Simulation summary

ordered Rb<sub>1.5</sub>Na<sub>0.5</sub>Pb<sub>2</sub>O<sub>3</sub> [R3] by HSE06 with spin-orbit coupling → overall share of the conduction edge's spins on one axis in HSE06 46 %, excess of the least direct gap over the band gap with spin-orbit coupling in HSE06 0.01 eV, valley splitting of the valence edge in HSE06 0.000 meV
Ag4PbSI4 [P3m1] by HSE06 with spin-orbit coupling → overall share of the conduction edge's spins on one axis in HSE06 50 %, excess of the least direct gap over the band gap with spin-orbit coupling in HSE06 0.01 eV, valley splitting of the valence edge in HSE06 0.000 meV
Rb2TlBiO3 [R3m] by HSE06 with spin-orbit coupling → overall share of the conduction edge's spins on one axis in HSE06 50 %, excess of the least direct gap over the band gap with spin-orbit coupling in HSE06 0.00 eV, overall share of the valence edge's spins on one axis in HSE06 50 %, valley splitting of the valence edge in HSE06 0.000 meV